Computed values

[a mean-field microkinetic model on r2SCAN+rVV10//rev-vdW-DF2 (worse than guessing on published processes)] thermal ALD of Cu on Cu(111) from Cu(hfac)(cod), then AlH3(N(CH3)3), doses: 10 Pa for 2 s then 100 Pa for 10 s, with 5 s purges, cod: 1,5-cyclooctadiene, hfac: hexafluoroacetylacetonate (remark: this model missed its lab check; the precursor already loosens a ligand as it lands; the model has no sink for the precursor's carbon, so any that stays limits growth; the cycles deposit an excess of the co-reactant's metal, off the film's composition, with solid C favoured; the co-reactant alone keeps depositing its own metal): net Cu gain per ALD cycle at a substrate temperature of 200 °C = 6.5 atoms/nm²